First-principles data

formula, system, method, remark, shortest bond from adsorbate Rh to surface Rh [Å], shortest bond from adsorbate C to surface Rh [Å], shortest bond from adsorbate H to surface Rh [Å], longest Rh-C bond length within the adsorbate [Å], longest C-O bond length within the adsorbate [Å], Rh-H bond length within the adsorbate [Å]
RhH(CO)4 adsorbed on Rh(111) already carrying 7.9 CO adsorbates per square nanometre, 1.01 nm² cell, rev-vdW-DF2, a bond is so stretched that an adsorbate may be little more than its pieces; a ligand is bound by another atom than usual; a pose with a barely broken bond is lower; an adsorbed state may be short-lived, 2.77, 1.98, 1.70, 2.02, 1.20, 1.75